Ta3V2C5 in I4/mmm, (110) facet, 8.7 Å film; PBEsol; electronic density of states near the Fermi level (within about 0.2 eV): 0.541 states/eV per atom
HfV6Sn6 in P6/mmm, (10-11) facet, 4.1 Å film; PBEsol; computed band gap E_g: 0.00 eV